{"compound": "Cu2NI", "space_group": "I-4m2", "method": "r2SCAN", "density of states within about 0.2 eV of the Fermi level [states/eV per atom]": 0.640, "mean Fermi velocity [10⁵ m/s]": 3.501}
{"compound": "MnZn", "space_group": "Pm-3m", "method": "RPBE", "density of states within about 0.2 eV of the Fermi level [states/eV per atom]": 0.766, "mean Fermi velocity [10⁵ m/s]": 3.813, "spin polarisation near the Fermi level [%]": -49.80, "largest spin moment on one atom [μB]": 3.552, "measured": "Mn0.50Zn0.50 (alloy, β1, CsCl type, Pm-3m): ordered moment = 3.4 μB (for Mn, canted, total Mn moment, neutron diffraction)"}
{"compound": "ZrTiNb2N4", "space_group": "R3m", "system": "ε_biax = -2% in the (0001) plane", "method": "PBEsol", "density of states within about 0.2 eV of the Fermi level [states/eV per atom]": 0.422, "mean in-plane stress, positive in tension [GPa]": -9.550}
{"compound": "Fe3Co4Ni", "space_group": "Amm2", "method": "LDA", "density of states within about 0.2 eV of the Fermi level [states/eV per atom]": 1.108, "spin polarisation near the Fermi level [%]": -41.37, "largest spin moment on one atom [μB]": 2.350}
{"compound": "NbSiC2", "space_group": "R3m", "method": "SCAN", "density of states within about 0.2 eV of the Fermi level [states/eV per atom]": 0.442, "mean Fermi velocity [10⁵ m/s]": 3.398}
{"compound": "copper", "space_group": "Cmcm", "method": "r2SCAN", "density of states within about 0.2 eV of the Fermi level [states/eV per atom]": 0.278, "mean Fermi velocity [10⁵ m/s]": 10.87}
{"compound": "Sc5Nb", "space_group": "Pmm2", "method": "PBEsol", "density of states within about 0.2 eV of the Fermi level [states/eV per atom]": 1.431}
{"compound": "VWO5", "space_group": "I4mm", "method": "LDA", "density of states within about 0.2 eV of the Fermi level [states/eV per atom]": 0.315}
{"compound": "MoIr2Si6", "space_group": "P-3m1", "system": "at 5 gigapascals", "method": "r2SCAN", "density of states within about 0.2 eV of the Fermi level [states/eV per atom]": 0.301}
{"compound": "Nb4Te3", "space_group": "R-3m", "system": "cell parameters taken from Bi4Te3", "method": "LDA", "remark": "doubtful", "density of states within about 0.2 eV of the Fermi level [states/eV per atom]": 0.786}
{"compound": "MnMoN2", "space_group": "P-6m2", "method": "PBEsol", "remark": "not the ground state", "density of states within about 0.2 eV of the Fermi level [states/eV per atom]": 0.512, "mean Fermi velocity [10⁵ m/s]": 1.800, "spin polarisation near the Fermi level [%]": 53.65, "largest spin moment on one atom [μB]": 2.721}
{"compound": "Ga2Al2N2AsP", "space_group": "P2", "method": "PBE", "remark": "doubtful", "density of states within about 0.2 eV of the Fermi level [states/eV per atom]": 0.099}
{"compound": "HfRh3", "space_group": "Pm-3m", "system": "at 15 GPa", "method": "PBE", "density of states within about 0.2 eV of the Fermi level [states/eV per atom]": 0.782, "mean Fermi velocity [10⁵ m/s]": 4.746}
{"compound": "NaMnH4", "space_group": "Cmmm", "method": "PW91", "density of states within about 0.2 eV of the Fermi level [states/eV per atom]": 0.198, "spin polarisation near the Fermi level [%]": -70.68, "largest spin moment on one atom [μB]": 2.867}
{"compound": "Re3B", "space_group": "Cmcm", "system": "at 4 GPa", "method": "WC", "density of states within about 0.2 eV of the Fermi level [states/eV per atom]": 0.553}
{"compound": "Eu2SSe", "space_group": "R-3m", "method": "PBE", "remark": "doubtful", "density of states within about 0.2 eV of the Fermi level [states/eV per atom]": 0.694, "spin polarisation near the Fermi level [%]": 84.11}